1. formation of Al(CH₃CH(CH₂)CH₃)2Cl* and Cu* from Al(CH₃CH(CH₂)CH₃)2* and CuCl* on the Al-terminated (001) facet of θ-phase CuAl₂: RPBE//rev-vdW-DF2 (remark: the saddle has no imaginary mode on a rigid slab; the surface itself rearranges) energy barrier measured from the isolated adsorbed reactants 0.71 eV
2. lithium aluminide (Fd3̄m, cubic), Cl in an interstitial position: r²SCAN + defect scattering theory (remark: not checked against measurements; a host atom left its site as it relaxed) residual resistivity per atomic percent in the dilute limit 127 μΩ cm per at.%
3. NH adlayer on the Mo/N-terminated β-Mo₂N(001) surface, supercell area of 1.08 nm²: rev-vdW-DF2 (remark: not checked against measurements) average formation energy per adsorbate at a coverage of 0.9 nm⁻², relative to gas-phase NH₃ and H₂ -0.87 eV, average formation energy per adsorbate at a coverage of 3.7 nm⁻², relative to gas-phase NH₃ and H₂ -0.63 eV, average formation energy per adsorbate at a coverage of 5.6 nm⁻², relative to gas-phase NH₃ and H₂ -0.36 eV, average formation energy per adsorbate at a coverage of 6.5 nm⁻², relative to gas-phase NH₃ and H₂ -0.27 eV, average formation energy per adsorbate at a coverage of 16.7 nm⁻², relative to gas-phase NH₃ and H₂ 0.48 eV
4. diamond (carbon), substitutional S dopant, charge state +1, 1 unpaired electron, free-carrier scattering neglected, defect concentration 1 × 10²⁰ cm⁻³: HSE06 (partly with r²SCAN force constants) + T-matrix and Boltzmann transport (remark: the same calculation in r2SCAN missed its lab check on dopants that give free carriers; leaves out scattering by the defect's spin or reorientation; from a small supercell, whose images affect the defect strongly; the force constants are rough) phonon thermal conductivity at room temperature with the defect's mass mismatch but unchanged force constants 1070 W/m-K, lattice thermal conductivity at room temperature with defect scattering from force-constant changes only 777 W/m-K